HSE06 gives the CoFeSi (010) surface [Pnma] (3.7 Å thick layer) (remark: doubtful: it includes the strain energy of another functional's geometry) a γ_surf of 1.22 J/m2.
r2SCAN gives tungsten monoboride [C2/c] an a of 3.163 Å, a lattice parameter b of 8.455 Å and a cell parameter along the c axis of 3.095 Å.
r2SCAN gives SrCuInSeS2 [Cmc21] a density ρ of 5.202 g/cm³, an average nearest-neighbor distance of 2.519 Å, an a of 3.930 Å, a lattice parameter b of 12.86 Å, a cell parameter along the c axis of 10.34 Å and a nearest-neighbor distance averaged over S atoms of 2.335 Å.
SevenNet-0 (machine-learned potential) gives a neutral B interstitial in Ta2Ba3LiO9 [P-3m1] (30-atom supercell, referenced to the pure elements) an E_form of -4.04 eV.
r2SCAN gives Zn2Zr4O [P-1] a density of states within about 0.4 eV of the Fermi energy of 0.731 states/eV per atom.
LDA gives the AgPd2Hf (110) surface [P4/mmm] (4.8 Å thick layer) a theoretical energy band gap of 0.00 eV.
HSE06 predicts that Al7Ag [Fm-3m] has a density of states within about 0.4 eV of the Fermi energy of 0.310 states/eV per atom.
PBEsol predicts that S substituting for Cl (site 1 of 2) in Cs4AuHCl2 [P2/m] (1 in 8) has a substitutional energy of 3.15 eV.
LDA gives the (0001) surface of ScPt2Zn2Ga2 [R-3m] (6.9 Å film) a theoretical energy band gap of 0.00 eV.
HSE06 gives Pb substituting for Ga in SrAg3Ga2 [P6/mmm] (1 in 12) a substitutional energy of 0.48 eV.
r2SCAN gives the (10-11) surface of ilmenite-type MgGeO3 [R-3] (4.1 Å film) an IP of 5.60 eV.
HSE06 gives La6NO5 [C2/m] a theoretical energy band gap of 0.00 eV.